Simulation summary

hydroxylated wurtzite ZnO(0001) with a bridging OH density of 5.6 × 10¹⁴ cm⁻², I atom (in I3Sn; bonded to Sn) of the adsorbed product of the step O-H* + SnI4 → O-SnI3* + HI, surface concentration Γ = 0.92 nm⁻²
functional: r2SCAN ΔSCF on r2SCAN+rVV10 geometries
remark: not checked against measurements; the slab has an unscreened polarization field; the product may have lower forms
I 3d5/2 binding-energy shift excluding final-state relaxation, relative to I bound to Sn in gaseous SnI4: -1.72 eV